DFT results

crystal; symmetry; system; method; remark; WF [eV]
Zr2RuGa3; P63/mmc; (10-10) surface, 9.0 Å film; HSE06; -; 3.67
Mg3Y3AuCu2; P-62m, no. 189; (10-10) slab, 19.2 Å thick layer; r²SCAN+SOC; -; 3.11
PdAu2Sn2; C2/c, no. 15; (001) slab, 6.6 Å thick layer; rev-vdW-DF2; -; 4.34
CoPt2Ni; -; slab model of the (100) surface, ~9 Å slab cut parallel to {110} of the tetragonal parent structure, with Sn occupying the outermost Pt sites; PBEsol; -; 4.49
Ga2GeBi; I-42d, no. 122; (110) slab, 8.5 Å thick layer; PBEsol; doubtful; 4.04
La2Al2Ge; Cmcm; (100) surface, 4.1 Å film; r2SCAN; doubtful: the cells may differ in a second way, such as a distortion that only some of them made, so their differences needn't come from the stated change; 3.06
NbW2Mo4; I4mm; (100) surface, 6.3 Å film; PBEsol; doubtful: the cells may differ in a second way, such as a distortion that only some of them made, so their differences needn't come from the stated change; 4.07
Sc5AsSe5; C2/m, no. 12; (100) slab, 5.7 Å thick layer; r2SCAN; -; 3.78